First-principles data

InGaZnO4 in the amorphous phase, Ga atom (with a share of the trapped electrons; neighbours O at 1.83, 1.89 and 1.91 Å; nearest metal In at 2.66 Å; 1.68 Å from the defect) at an O vacancy (charge 0; the missing O was bonded to 1 In, 1 Ga and 1 Zn; nearest metals In at 1.6 Å, Ga at 1.7 Å, Zn at 2.2 Å, Zn at 3.0 Å and Ga at 3.6 Å)
functional: HSE06 on r2SCAN geometries
remark: such values missed their lab check; a learned potential made the glass
⁷¹Ga QCC (C_Q): -11.8 MHz
asymmetry parameter of the nuclear quadrupole interaction: 0.78